Compound, Space group, System, Method, Remark, Result
monoclinic ZrO2, No. 14, Pd interstitial defect, r2SCAN meta-GGA, the spin is unsure; a lower state may be missing, unpaired electron number in the q = +4 state 0.0; unpaired electron number in the q = +3 state 1; unpaired electron number in the q = +2 state 0.0; unpaired electron number in the q = 0 state 0.0; μ_Pd in the PAW sphere at defect charge state q = +3 0.53 μB
rutile SnO2, -, Rh-for-Sn substitution, r2SCAN meta-GGA, the spin is unsure, unpaired electron number in the q = +1 state 2; unpaired electron number in the q = 0 state 1; unpaired electron number in the q = -1 state 0.0; μ_Rh in the PAW sphere at defect charge state q = +1 1.11 μB; μ_Rh in the PAW sphere at defect charge state q = 0 0.68 μB